First-principles data

crystal, space group, system, theory, remark, ²⁷Al isotropic hyperfine coupling constant [MHz], b(²⁷Al) = (A∥ − A_iso)/2 [MHz]
AlN, -, "complex formed by oxygen incorporated on the nitrogen sublattice and gallium incorporated on the aluminum sublattice, charge 0, spin 1/2, about Cs symmetry, nucleus: Al with 4 N at 1.87 to 1.90 Å, 3.09 Å from the atom with the most spin, mean of 2 alike", DD-PBE0 on HSE06 geometries, this charge is never the stable one; the isotropic part lacks core polarization, 18.8, 1.01
alpha-Al2O3, R-3c, "Ca on Al's site next to Ge on Al's site, charge -1, spin 1/2, about C3 symmetry, nucleus: Al with 6 O at 1.84 to 1.99 Å, 3.51 Å from the atom with the most spin, mean of 3 alike", r2SCAN on HSE06 geometries, this charge is never the stable one; the isotropic part lacks core polarization, 7.64, 0.64